zinc blende gallium phosphide in No. 216, O-Zn pair (O_P–Zn_Ga), charge 0, atom: P with 1 Zn at 2.29 Å and 3 Ga at 2.34 to 2.36 Å, 2.3 Å from the defect
functional: r2SCAN
P Bader charge q (ground state): -0.81 e
Bader charge difference Δq of P (defective minus pristine crystal): -0.01 e

zinc blende indium phosphide in No. 216, Cd-vacancy pair (Cd_In–Vac_P), charge +2, atom: P with 1 Cd at 2.48 Å and 3 In at 2.53 to 2.57 Å, 2.5 Å from the defect
functional: r2SCAN
P Bader charge q (ground state): -0.81 e
Bader charge difference Δq of P (defective minus pristine crystal): 0.01 e

interstitially incorporated P in amorphous Ni₅₀Ta₅₀, inserted into the largest voids, then relaxed, average over sites
functional: r2SCAN
remark: a learned potential made the glass
Bader charge of P at its equilibrium site: -1.21 e
Bader atomic volume of P in the relaxed resting position: 14.5 Å^3
magnetic moment of P at rest: 0 μB
dNN of P at its relaxed site: 2.19 angstrom

interstitially incorporated P in amorphous Ru₅₀Ta₅₀, inserted into the largest voids, then relaxed, average over sites
functional: r2SCAN
remark: a learned potential made the glass
Bader charge of P at its equilibrium site: -0.95 e
Bader atomic volume of P in the relaxed resting position: 14.2 Å^3
magnetic moment of P at rest: 0 μB
dNN of P at its relaxed site: 2.31 angstrom

phosphorus in place of an molybdenum atom in amorphous MoN, site average
functional: r2SCAN
remark: a learned potential made the glass
QB(P): 1.23 e
Bader atomic volume of P: 10.4 Å^3
magnetic moment on P: 0 μB
minimum interatomic distance to P: 1.69 angstrom

diamond-cubic Ge in Fd-3m, In on Ge's site next to P on Ge's site, at the measured lattice, charge 0, atom: P with 3 Ge at 2.39 Å and 1 In at 2.56 Å, part of the defect
functional: r2SCAN
P Bader charge q (ground state): -0.67 e